Simulation summary

Calculations on a (001)-oriented rock-salt HfN surface (thickness t = 6.7 Å) with BLYP yield a N(E) within ~0.2 eV of E_F of 0.306 states/eV per atom. With PBE+SOC, we obtain for a (11-20)-oriented Sn2PbSi surface in #160 (thickness t = 6.7 Å) a N(E) within ~0.2 eV of E_F of 0.496 states/eV per atom. Calculations on a (11-20)-oriented Co2NiSi6 surface in #164 (thickness t = 7.5 Å) with r2SCAN yield a N(E) within ~0.2 eV of E_F of 0.508 states/eV per atom. Calculations on the (101) surface of Hf2Ge in I4/mcm (4.1 Å film) with PBEsol yield a N(E) within ~0.2 eV of E_F of 1.138 states/eV per atom.